DFT results

* extra Mg atom in fluorosilicate glass (SiOF) with 7% F, charge +2, Fermi level at the gap centre, ⟨lowest-energy site⟩ averaged over the simulation cells: r²SCAN+rVV10 on r²SCAN geometries (remark: not checked against measurements; the glass is a bond-switching model) solution energy (against bulk Mg) -0.23 eV, solution energy (against a free Mg atom) -2.05 eV
* hexagonal Pd2Si in P-62m, hexagonal, V_Si–O complex, the lowest of the inequivalent Si sites, O next to 1 Si, host Si displaced off the lattice sites, including the vacancy's formation, O taken from O2 gas, removed Si referred to the pure element: r²SCAN+rVV10 on rescaled r²SCAN geometries (remark: not checked against measurements) solution energy (without zero-point energy) 1.22 eV, solution energy (with zero-point energy from r2SCAN) 1.23 eV
* amorphous HfO2, one H2O molecule, at one cell's lowest site, centred 2.1 Å from the nearest atom of the undisturbed glass, closest contact H to O 1.33 Å: r²SCAN+rVV10 (remark: not checked against measurements; a learned potential made the glass; for the intact gas, which may also react with the glass) solution energy (from the free gas, negative if bound) -0.39 eV, zero-point correction to the solution energy 0.10 eV
* isolated Ca atom dissolved interstitially in a-C:H (H atomic fraction 36%), q = 0, ensemble mean over amorphous models, lowest-energy site in each: r2SCAN (remark: not checked against measurements; the glass is a bond-switching model; the glass settled further in some cells; charge or spin leaves the guest in some cells; an electronic state is unsure) solution energy (against bulk Ca) 0.59 eV, solution energy (against a free Ca atom) -1.51 eV
* cubic Ag in Fm-3m, cubic, bound vacancy–fluorine pair, F coordinated by 12 Ag, vacancy formation energy included, F from HF releasing H2: r2SCAN (remark: not checked against measurements; it has a very soft mode at the vacancy, so its vibrations are rough) solution energy (with zero-point energy) 0.99 eV
* cubic RuSi in Pm-3m, cubic, V_Ru–C complex, 2 Si and 3 Ru around C, counting the energy to form the vacancy, diamond as the C source, removed Ru placed in a pure Ru reservoir: PBEsol on rescaled r²SCAN geometries (remark: not checked against measurements) solution energy (without zero-point energy) 4.59 eV
* Sc interstitial in a-SiO2, charge +2, Fermi level at the gap centre, ⟨lowest-energy site⟩ averaged over the simulation cells: HSE06 on r²SCAN geometries (remark: not checked against measurements; a learned potential made the glass) solution energy (against a free Sc atom) -4.01 eV
* cubic PtAl2 in Fm-3m, cubic, V_Al–N complex, 4-fold Al-coordinated N, one Pt transferred from the Pt to the Al sublattice, relative to the defect-free host, N supplied by NH3 with H2 as by-product, Al at its elemental chemical potential: r²SCAN+rVV10 on rescaled r²SCAN geometries (remark: not checked against measurements) solution energy (without zero-point energy) 3.56 eV, solution energy (with zero-point energy from r2SCAN) 3.12 eV
* cubic OsAl in Pm-3m, cubic, V_Al–C complex, 4 Os and 1 Al around C, counting the energy to form the vacancy, diamond as the C source, removed Al placed in a pure Al reservoir: r2SCAN (remark: not checked against measurements) solution energy (without zero-point energy) 4.06 eV
* interstitial La in a-SiN:H with 20 at.% H, charge +2, Fermi level at the gap centre, ⟨lowest-energy site⟩ averaged over the simulation cells: r²SCAN+rVV10 on r²SCAN geometries (remark: not checked against measurements; the glass is a bond-switching model; charge or spin leaves the guest in some cells; the guest binds to a flaw of the glass in some cells) solution energy (against bulk La) -1.33 eV, solution energy (against a free La atom) -5.54 eV
* Si32C16O48H32 model of organosilicate glass (SiCOH) in which one bridge in four is CH2, one CO molecule, at the minimum-energy site of one simulation cell, centre 2.76 Å from the closest atom of the guest-free glass, closest contact O···H = 2.49 Å: r²SCAN on r²SCAN+rVV10 geometries (remark: not checked against measurements; the glass is a bond-switching model) solution energy (from the free gas, negative if bound) -0.07 eV
* interstitial Cu solute atom in organically modified silicate glass (SiCOH) with two methyl groups to every three Si, charge -1, Fermi level at the gap centre, ⟨lowest-energy site⟩ averaged over the simulation cells: r²SCAN+rVV10 on r²SCAN geometries (remark: not checked against measurements; the glass is a bond-switching model) solution energy (against bulk Cu) 4.20 eV, solution energy (against a free Cu atom) 0.07 eV